Calculated properties

[HSE06] FeSbSe (P2_1/c), (010)-oriented surface, 6.0 Å thick: ionization energy = 4.94 eV
[PBEsol] YInO3 (Pnma): lowest optical phonon at the zone centre (negative if imaginary) = 28.80 cm⁻¹
[PBEsol] Ir2Ti3W (P4/mmm): density of states within about 0.2 eV of the Fermi level = 0.662 states/eV per atom
[PBEsol] CuGa8Mg2 (Cmmm), aluminum incorporated on the gallium sublattice (Al(Ga)) (site 2 of 3), 1/24 substitution: density of states within about 0.4 eV of the Fermi level = 0.354 states/eV per atom
[HSE06+D3] ordered HfS1.5Se0.5 (Pm), isolated sheet, 1 monolayer: cleavage energy = 0.24 J/m2
[r2SCAN+rVV10] Ge2LaNi (Cmcm), (001)-oriented surface, 4.2 Å thick: surface energy = 1.38 J/m2
[r2SCAN] Ge11Sn (P31m), neutral antisite tin on the germanium sublattice (Sn(Ge)) (site 1 of 5), 36 atoms per supercell: mean outward shift of the defect site's first shell of neighbours = 0.129 Å, largest shift of a host atom = 0.135 Å
[HSE06] perovskite YGaO3 (Pnma): lattice constant a = 5.535 Å, lattice constant b = 7.546 Å, lattice constant c = 5.252 Å, density = 6.258 g/cm³, mean distance to the nearest neighbour = 2.031 Å, mean distance from Ga to its 6 nearest neighbours = 1.991 Å